We ran DFT (r2SCAN) on koechlinite (Bi2MoO6) and found that its density ρ is 8.07 g/cm^3, its ΔE vs. competing phases is -18 meV per atom and its cohesive energy per atom is 4.77 eV atom⁻¹. Experiment gives it a density of 8.26 g/cm³ (γ, observed density).
We ran r2SCAN+rVV10 on CdSnI6 (R3) and found that its formation energy is -0.49 eV atom⁻¹.
We ran Boltzmann equation in r2SCAN+U on rhodonite (MnSiO3) and found that its wave-like tunneling fraction of the lattice thermal conductivity at 300 K from the Boltzmann transport equation with r2SCAN+U is 36.00 % and its r2SCAN+U BTE mode-averaged phonon linewidth normalized by frequency at 300 K is 2.90 %.
We ran DFT (r2SCAN) on LaAlTeO6 (P-6c2, #188) and found that its formation energy is -2.59 eV atom⁻¹.
We ran r2SCAN+rVV10, from the optical spectrum on Er4HfAs2Se2S (Immm, #71) and found that its intraband plasma frequency is 4.95 eV.
When Zr4C3 (C2/c) is calculated with DFT (r2SCAN), the magnetic moment is 0.00 μ_B/atom.
We ran DFT (r2SCAN) on Sr2BiSnO6 (P21/c) and found that its density ρ is 6.88 g/cm^3, its ΔE vs. competing phases is 43 meV per atom, its cohesive energy per atom is 4.81 eV atom⁻¹ and its DOS at the Fermi level is 0.19 per eV per atom.
When B2OS2 (P-3m1, #164) is calculated with hybrid DFT (HSE06), the computed band gap Eg is 4.19 eV.